DFT results

InGaZnO4 quenched into the amorphous state at 270 K ps⁻¹, Zn atom (bonded to 4 O; 3.88 Å from the defect) at interstitial H (charge -1; as a hydroxyl; nearest metals Ga at 2.3 Å, Ga at 2.6 Å, In at 2.9 Å, Ga at 2.9 Å and Zn at 3.0 Å)
functional: HSE06 on r2SCAN geometries
remark: such values missed their lab check; a learned potential made the glass; metals trap two of the electrons, and in HSE06 such forms are almost never as stable as charge +1; includes a lasting rearrangement of the glass
nuclear quadrupole coupling constant C_Q of ⁶⁷Zn: -8.7 MHz